Simulation summary

Calculations on the reaction O-H* + SiMe3Cl → O-SiMe3* + HCl (SiMe3Cl = chlorotrimethylsilane) on amorphous SiO$_2$ surface with an OH density of 4.1 nm⁻² (surface cell area 1.45 nm²) with r²SCAN+rVV10 (remark: one patch of a glass that a learned potential made; the slab has a lower form) yield a d$_{TS}$(H–Cl) of the bond formed in the reaction of 2.11 Å, a d$_{TS}$(Si–O) of the bond formed in the reaction of 2.06 Å, a d$_{TS}$(H–O) of the bond formed in the reaction of 1.52 Å, an O-H interatomic distance at the TS geometry (shorter of two bonds broken in the reaction) of 0.98 Å, an oxygen–hydrogen distance in the transition state for the longer of the two such bonds broken in the reaction of 1.01 Å and a d$_{TS}$(Si–Cl) of the bond cleaved in the reaction of 2.56 Å.